Q: What does GGA-PBEsol give for Zn$_{6}$InMg$_{3}$Ca$_{2}$ (No. 107) (remark: doubtful: the cell and its end members may not have kept one structure)?
A: The energy of mixing ΔE$_{mix}$ (reference states: CaMg$_{2}$Zn$_{3}$ and CaIn$_{2}$Zn$_{3}$, both in space group P4/mmm) is -4.938 meV/atom.